Simulation summary

crystal & space group & system & theory & remark & result \\
\hline
MgAuBiTe3 & P21/m & - & PBEsol+D3(BJ) & - & density of states within about 0.4 eV of the Fermi level 0.251 states/eV per atom \\
CuPt₄ & I4/m & (100) surface, 9.1 Å slab & DFT (r2SCAN) & - & density of states within about 0.2 eV of the Fermi level 1.388 states/eV per atom \\
CsC & Pnma & P substituting for C (6-fold site), 1 in 16 & hybrid DFT (HSE06) & - & lattice constant a 9.896 Å; lattice constant b 5.058 Å; lattice constant c 10.45 Å; mean distance from the doped site to its nearest neighbour 1.647 Å; change in volume per atom 2.743 % \\
GaTlF₆ & R-3 & germanium atom occupying a thallium lattice site (GeTl), site fraction 1/4 & DFT (LDA) & doubtful & net spin moment of the cell 0.003 μB; largest spin moment on one atom 0.000 μB \\
Ra₂TeH₂ & I4/mmm & (101) surface, 4.2 Å slab & DFT-PBEsol & - & calculated band gap 1.9 eV \\
Zn₂Ag₂La & I4/mmm & (100) surface, 4.3 Å slab & hybrid DFT (HSE06) & - & calculated band gap 0.0 eV \\
La6ZnBi2 & P-62m & - & hybrid DFT (HSE06) & - & calculated band gap 0.0 eV \\
3R-CuInO₂ & - & substitutional Er on the In site, 1 in 7 & DFT-PBEsol & - & lattice constant a 3.338 Å; lattice constant c 17.20 Å; mean distance from the doped site to its 6 nearest neighbours 2.258 Å; change in volume per atom 1.478 % \\
InAuSr & Pnma & (100) surface, 3.8 Å slab & DFT (r2SCAN) & - & surface energy 0.8 J/m² \\
Zn₄Cu₃Pt & Pmma & - & AM05 & - & density of states within about 0.4 eV of the Fermi level 0.291 states/eV per atom \\
CoTeI & P2₁/m & - & TASK & doubtful & mean electron effective mass 0.56 electron masses \\
CuBeSeTe & Cc & - & hybrid DFT (HSE06) & - & calculated band gap 0.0 eV \\
PdTiGe & P-6m2 & (11-20) surface, 10.6 Å slab & DFT (LDA) & - & work function 4.7 eV \\
Rh₂MgCa₂ & C2/m & - & optB88-vdW & - & density of states within about 0.4 eV of the Fermi level 0.545 states/eV per atom \\
T′-La2CuO4 & I4/mmm & Te substituting for Cu, 1 in 5 & hybrid DFT (HSE06) & - & substitution energy 0.0 eV \\
AlGa₄In₂As₇ & R3m & - & hybrid DFT (HSE06) & - & calculated widest gap near the Fermi level 0.677 eV; calculated gap between filled and empty levels 0.677 eV \\
PdRhLa₄ & P4/mcc & (101) surface, 7.1 Å slab & WC & - & work function 2.1 eV \\
Ca4Mg & P-421c & - & MEAM (force field) & - & shear modulus (Hill average) 6.61 GPa; Young's modulus (Hill average) 17.77 GPa; elastic constant C11 25.20 GPa; elastic constant C12 21.53 GPa; elastic constant C13 10.26 GPa; elastic constant C33 36.75 GPa \\
Sn3Si8C3 & Cm & Bi substituting for Sn (site 2 of 3), 1 in 9 & DFT-PBEsol & - & density of states within about 0.4 eV of the Fermi level 0.207 states/eV per atom \\
Sc4Ru2PdGa & R-3m & (11-20) surface, 9.1 Å film & hybrid DFT (HSE06) & - & density of states within about 0.2 eV of the Fermi level 0.532 states/eV per atom \\
Ni₅O₈ & C2/m & (100) surface, 9.0 Å slab & DFT (r2SCAN) & not the ground state & largest spin moment on one atom 1.566 μB \\
InAl₄Cu₃Ni₂ & Cm & - & hybrid DFT (HSE06) & - & density of states within about 0.4 eV of the Fermi level 0.228 states/eV per atom \\
GaGeO₃ & P-31m & aluminum atom occupying a gallium lattice site (AlGa), site fraction 1/6 & WC & doubtful: it includes the strain energy of another functional's geometry & substitution energy -3.0 eV \\
Ga₄InAsSb₄ & Cm & (010) surface, 6.5 Å slab & hybrid DFT (HSE06) & - & ionization potential 5.0 eV \\